As vacancy plus F close to the interface between Al₂O₃ and the cation-terminated (001) face of In₀.₅Ga₀.₅As, 2.0 Å into the In₀.₅Ga₀.₅As from interface 1, its upper cation-terminated (001) face against Al₂O₃ | r²SCAN (remark: one site in one model; one charge is only metastable; its depth differs with its charge; the same calculation in HSE06 missed its lab check) | defect transition level (+1/0) above E_V of In₀.₅Ga₀.₅As: -0.22 eV